Computed values

## Cs3TlBr4 (space group P2/c, monoclinic)
r2SCAN+rVV10 results
principal component of the electric field gradient at the thallium site: -1.13 ×10²¹ V/m²
EFG asymmetry parameter η at the Tl site: 0.76

## Nb5V2Mo4 (space group C2/m, monoclinic)
r²SCAN results
principal component of the electric field gradient at the vanadium site: -0.12 ×10²¹ V/m²
EFG asymmetry parameter η at the V site: 0.30
magnitude of C_Q(V): 0.150 MHz
highest V NQR frequency: 0.032 MHz